Computed values

Q: What does PET-MAD-S 1.6 (machine-learned potential) give for Sc₂Nb₂CN₃ [No. 166]?
A: The atomic volume is 11.3 Å³/atom.

When SiC (phase not stated) is measured, the shear modulus is 190 GPa (ceramic). When SiC (α (6H), P63mc) is measured, the Young's modulus is 450 GPa.
Q: What does GGA-PBEsol give for silicon carbide [No. 187]?
A: The isotropic shear modulus μ (Hill approximation) is 157.8 GPa, the Young's modulus (Voigt–Reuss–Hill average) is 374.7 GPa, the elastic stiffness c11 is 475.2 GPa, the elastic stiffness c12 is 90.63 GPa and the elastic stiffness c13 is 33.48 GPa.